Simulation summary

When LiNaK2S2 (space group P-4m2) is calculated with PBEsol, the volume is 23 Å³ per atom. We ran PBEsol on Mg3N2 (space group R-3c) and found that its lowest optical phonon at the zone centre (negative if imaginary) is 221.8 cm⁻¹, its mean lattice thermal conductivity at 300 K is 14.80 W/(m K), its lattice thermal conductivity across the c axis at 300 K is 14.32 W/(m K), its lattice thermal conductivity along the c axis at 300 K is 15.76 W/(m K) and its mean lattice thermal conductivity at 300 K with a single isotope of each element is 15.45 W/(m K). When IrRh2Sb (space group I4/mmm) is calculated with SevenNet-l3i5 (machine-learned potential) (remark: doubtful: it relaxed to a cell whose proportions differ from the given one's by over 8%), the elastic constant C11 is 189.7 GPa, the elastic constant C12 is 202.0 GPa, the elastic constant C13 is 169.7 GPa, the elastic constant C33 is 198.3 GPa and the elastic constant C44 is 14.96 GPa. When Ni4ZrTi2Sb4 (space group I-42m) (+1.5% shear, axes [100] and [001]) is calculated with r²SCAN, the lowest optical phonon at the zone centre (negative if imaginary) is 103.8 cm⁻¹.